Simulation summary

According to HISS, LuHOSe (space group P21/m, no. 11) has a calculated energy band gap of 3.52 eV.